Simulation summary

La2Pt4GaAl (space group P-3m1)
functional: r²SCAN
ΔH_f: -1.13 eV/atom